Crystal & Symmetry & System & measured & Theory & Remark & Electron affinity χ [eV] \\
\hline
Ga$_{3}$AlPAs$_{3}$(0 1 0) surface & Cm & 4.0 Å thick film & - & PBEsol & - & 3.77 \\
HAlO$_{2}$ & - & neutral O monovacancy (3-fold site) in a sheet, 32 atoms/cell & - & WC & doubtful & 1.01 \\
BN & - & Si-for-B substitution in a sheet, doped with 25% silicon & - & PBEsol & doubtful & 3.78 \\
ordered In$_{0.5}$Al$_{0.5}$Sb(11$\bar{2}$0) surface & R3m & 11.2 Å thick film & - & PBE & - & 3.94 \\
monoclinic ZrO$_{2}$(0 1 0) surface & - & 7.9 Å thick film & ZrO2 (phase not stated): electron affinity 2.4 eV & LDA & - & 1.37 \\
Sb2Te3 & R-3m & sheet, 2 layers & - & PBEsol+D3(BJ) & - & 4.13 \\
ZnSiN$_{2}$(11$\bar{2}$0) surface & P3m1 & 9.2 Å thick film & - & LDA & - & 4.46 \\
ordered Ge$_{0.5}$Sn$_{0.5}$O$_{2}$(0 1 0) surface & Cmmm & 9.8 Å thick film & - & PBE & - & 6.15 \\
rutile SnO$_{2}$(0 0 1) surface & P4$_{2}$/mnm & 8.0 Å thick film & SnO2 (P42/mnm): electron affinity 4.3 eV & LDA & - & 6.27 \\
Sn$_{2}$Ge$_{2}$S$_{5}$Se$_{3}$ & - & sheet & - & revPBE & doubtful & 5.36 \\
thortveitite-type In$_{2}$Ge$_{2}$O$_{7}$(1 1 0) surface & C2/m & 16.0 Å thick film & - & PBEsol & - & 5.88 \\
PbSnSTe(11$\bar{2}$0) surface & R3m & 8.6 Å thick film & - & PBEsol & - & 3.73 \\
HfS$_{3}$ & P2$_{1}$/m & sheet, 1-layer & - & optB86b-vdW & - & 4.99 \\
Mo$_{2}$S$_{2}$SeTe & Pm & sheet, number of layers: 2 & - & PBE+D3(BJ) & doubtful & 3.56 \\
InAlN2 & I-42d & (110) surface, 5.0 Å film & - & PBEsol & - & 4.38 \\
PbGe$_{3}$SSe$_{2}$Te & - & sheet & - & HSE06@PBE & doubtful & 3.03 \\